Simulation summary

[r2SCAN meta-GGA] Sn5Ge7 in P3m1, neutral Ge vacancy (site 7 of 7), 36-atom cell, Sn-rich: defect formation energy = 2.03 eV
[HSE06 hybrid DFT] IrPt3Sb8 in R-3, (0001) surface, 3.7 Å film: electronic DOS in a window of about ±0.2 eV centered on the Fermi energy = 0.313 states/eV per atom
[r2SCAN meta-GGA] CdHg2SeTe2 in #36, (100) surface plane, thickness t = 20.2 Å: CBM depth below vacuum = 4.66 eV
[HSEsol] Ca2MgPt2 in #71, (100) surface plane, thickness t = 6.4 Å: electronic DOS in a window of about ±0.2 eV centered on the Fermi energy = 0.359 states/eV per atom
[DFT-LDA] YScAsTe in #160: electronic DOS in a window of about ±0.2 eV centered on the Fermi energy = 0.557 states/eV per atom, mean Fermi velocity ⟨v_F⟩ = 3.433 10⁵ m/s
[DFT (PBEsol)] BaPtZn3 in I4mm, (100) surface, 4.4 Å film (remark: doubtful: the cells may differ in a second way, such as a distortion that only some of them made, so their differences needn't come from the stated change): electronic DOS in a window of about ±0.2 eV centered on the Fermi energy = 0.534 states/eV per atom
[DFT (PBEsol)] SrIn2SnO6 in #146, strontium-site barium, on 1 of 4 sublattice sites: substitution energy = 0.55 eV
[HSE12s+SOC] Bi2AsS in #166, (11-20) surface plane, thickness t = 4.0 Å: electronic DOS in a window of about ±0.2 eV centered on the Fermi energy = 0.425 states/eV per atom
[r2SCAN meta-GGA] Ba2LaRuO6 in #2, ruthenium-site zirconium, on 1 of 4 sublattice sites (remark: not the ground state): cell parameter a = 6.055 Å, unit cell dimension b = 6.081 Å, c-axis lattice parameter = 6.058 Å, avg. dopant–NN distance (6 neighbors) = 2.101 Å, change in cell volume per atom = 1.617 %
[DFT (PBEsol)] Ba2HfS2Se2 in #139: ΔH_f = -1.94 eV atom⁻¹
[HSEsol] Ti3Si4C7 in #160, carbon-site germanium (site 3 of 7), doped with 3.57% germanium: calculated widest DOS gap near the Fermi level E_F = 0.289 eV, calculated ε(lowest unoccupied) − ε(highest occupied) = 0.289 eV
[DFT (PBEsol)] ordered Mg0.8Zn0.2Se in #160, (11-20) surface plane, thickness t = 8.3 Å: valence band maximum below the vacuum level = 6.11 eV